Simulation summary

Task: estimate the r2SCAN result for Co6Ni5 [P-1].
Answer: magnetic moment 1.32 Bohr magnetons per atom

Task: estimate the LDA result for the (010) face of MnAlB [C2/m] (t_film = 8.7 Å).
Answer: magnetic moment 0.38 Bohr magnetons per atom

Task: estimate the rVV10 result for a 2D sheet of Fe2Te [P-3m1] (thickness of 2 layers).
Answer: magnetic moment 1.15 Bohr magnetons per atom

In experiments on Fe3Al (Fm-3m), the saturation moment per atom is 1.3 μB.
Task: estimate the HSE06 result for L12 Fe3Al [Pm-3m].
Answer: magnetic moment 2.08 Bohr magnetons per atom

Q: What does r2SCAN give for a slab model of the (100) surface of RhCo2Pt (~7 Å thick, outermost Co replaced by Ni)?
A: The magnetic moment is 1.06 Bohr magnetons per atom.

Task: estimate the v2-sregTM result for Y2MnFe3Ge4 [C222].
Answer: magnetic moment 0.56 Bohr magnetons per atom

Task: estimate the GAM result for Fe6Co2PdPtNi2 [Cm].
Answer: magnetic moment 1.88 Bohr magnetons per atom

Task: estimate the HSE06 result for the (001) face of ZrFe4Si2 [P4_2/mnm] (t_film = 7.3 Å).
Answer: magnetic moment 1.62 Bohr magnetons per atom

Q: What does PBEsol give for a slab model of the (110) surface of Cs2TlVF6 (≈13-Å-thick layer)?
A: The magnetic moment is 0.20 Bohr magnetons per atom.

Q: What does HSE12s give for Co2NiCu [I-4m2]?
A: The magnetic moment is 1.22 Bohr magnetons per atom.

Task: estimate the TPSS result for nickel(III) phosphate (NiPO4) [I4_1md].
Answer: magnetic moment 0.17 Bohr magnetons per atom

Experimentally, FeB (Pnma) has a saturation moment per atom of 0.56 μB (extrapolated to 0 K).
Task: estimate the LDA result for FeB [Cmcm].
Answer: magnetic moment 0.54 Bohr magnetons per atom

Q: What does PBEsol+SOC give for Fe5Ni7 [C2/m]?
A: The magnetic moment is 1.43 Bohr magnetons per atom.

Q: What does LDA give for a slab model of the (110) surface of Ir2CoZn (~8 Å thick, outermost Co replaced by Ru)?
A: The magnetic moment is 0.13 Bohr magnetons per atom.

Task: estimate the HSE06 result for Pu2Rh2In [P4/mbm].
Answer: magnetic moment 2.03 Bohr magnetons per atom

Q: What does HSE06 give for MnAsS4 [C2/m]?
A: The magnetic moment is 0.35 Bohr magnetons per atom.

Task: estimate the AM05 result for the (001) face of Mn2Ni4Zn3 [C2/m] (t_film = 22.1 Å).
Answer: magnetic moment 0.82 Bohr magnetons per atom

Task: estimate the r2SCAN result for the (100) surface of PtNi6Zn2 [C2/m] (7.6 Å film).
Answer: magnetic moment 0.40 Bohr magnetons per atom

Task: estimate the LDA (VWN) result for a 2D sheet of HoSI [Pmmn] (1 monolayer).
Answer: magnetic moment 1.33 Bohr magnetons per atom

Task: estimate the SCAN+rVV10 result for Cs2IrCl4Br2 [I4/mmm].
Answer: magnetic moment 0.11 Bohr magnetons per atom

Q: What does r2SCAN give for the (11-20) surface of CoNi3 [R-3m] (7.3 Å film)?
A: The magnetic moment is 1.04 Bohr magnetons per atom.

Task: estimate the PBEsol result for the (010) surface of FeSb2 [Pnnm] (9.7 Å film).
Answer: magnetic moment 0.42 Bohr magnetons per atom

Task: estimate the HISS result for Sr3MnN3 [P6_3/m].
Answer: magnetic moment 0.29 Bohr magnetons per atom

Task: estimate the PBEsol result for Co3Ni [P-6m2].
Answer: magnetic moment 1.36 Bohr magnetons per atom